Calculated properties

CuFe2GeC2O4F12 (space group Pmna)
functional: r2SCAN+rVV10
ΔEf: -2.16 eV/atom

Mg3Sc2Te6 (space group Cm)
functional: r2SCAN+rVV10
V/N: 31.1 Å3/atom

Sr3HfO5 (space group Fm-3m)
functional: r2SCAN meta-GGA
density ρ: 4.95 g/cc
energy relative to the most stable decomposition products: 219 meV atom⁻¹
cohesive energy (E_coh): 6.02 eV/atom

MoMn2B4 (space group Immm)
functional: r2SCAN meta-GGA
ΔEf: -0.45 eV/atom

In2SnS5 (space group P-1)
functional: r2SCAN+rVV10
ΔEf: -0.60 eV/atom

L12 CoNi3 (space group Pm-3m)
functional: r2SCAN meta-GGA
V/N: 10.7 Å3/atom

Fe2P3O10Cl (space group Pmn21)
functional: r2SCAN meta-GGA
density ρ: 2.90 g/cc
energy relative to the most stable decomposition products: 25 meV atom⁻¹
cohesive energy (E_coh): 5.12 eV/atom

BaFe2GeSe6 (space group C2/c)
functional: r2SCAN meta-GGA
maximum local magnetic moment: 3.47 Bohr magnetons
magnetisation μ0M: 0.00 T
energetic preference for ferromagnetism over the lowest-lying alternative ordering: -186 meV per magnetic atom